Calculated properties

When C15 NbCr2 (Fd-3m) is calculated with HSEsol, the site-resolved spin magnetic moment of Nb is 0.01 μB and the site-resolved spin magnetic moment of Cr is 0.08 μB.
When A15 triniobium aluminide (Pm-3n) is calculated with BLYP, the site-resolved spin magnetic moment of Nb is 0.00 μB.
We ran hybrid DFT (HSE06) on C14 NbMn2 and found that its site-resolved spin magnetic moment of Nb is 0.44 μB and its site-resolved spin magnetic moment of Mn is 3.99 μB.